Simulation summary

[RPBE//rev-vdW-DF2] splitting of an adsorbed SiH₂SiH₂ molecule into 2 SiH₂ adspecies on Co/Si-terminated CoSi(100) (remark: the saddle has no imaginary mode on a rigid slab): activation barrier from the adsorbed reactant = 0.62 eV